Crystal	Case	Functional	Remark	Result
gaseous GaBrI	name: bromoiodogallium	binary-encounter-Bethe (BEB) theory on G0W0 levels//ωB97X-D3(BJ)	this method missed its lab check	peak total electron-impact ionization cross section 13.1 Å²
α-cristobalite SiO2 (101) with silanol number αOH = 4.9 nm⁻² (single silanols)	C atom (in a molecule with no bond to the surface; bonded to 3 H and Si; one of 3 alike) of intact adsorbed trimethyl(pyrrolidino)silane, surface coverage 0.61 nm⁻²	r2SCAN ΔSCF on r2SCAN+rVV10 geometries	not checked against measurements	core-level C 1s binding-energy shift (relative to C bonded to 3 H and Si in gaseous SiMe3(NC4H8)) 0.05 eV
initially bare Mo(100), then modified (added N: 7.6 per nm²)	recoil ejection of Mo from the surface, kick along the outward normal to the Mo atom, which has 9 Mo-Mo and 4 Mo-N bonds to the surface and lies 0.35 Å below the highest atom, 0.79 nm² cell at 0 K	r²SCAN	-	mean length of its Mo-Mo bonds to the surface (before the kick) 3.04 Å; mean length of its Mo-N bonds to the surface (before the kick) 2.27 Å; Bader charge of the kicked Mo (before the kick) 1.02 e; mean Bader charge of the Mo bonded to it (before the kick) 0.44 e; mean Bader charge of the N bonded to it (before the kick) -1.29 e
amorphous In-Ga-Zn oxide (In:Ga:Zn = 3:2:1)	O atom (bonded to 2 In and 1 Ga at 1.82 to 2.20 Å), defect-free, quenched sample 5	r2SCAN with semicore states	such values missed their lab check; a learned potential made the glass; the sign means little, as η is near 1	quadrupole coupling C_Q of ¹⁷O 4.23 MHz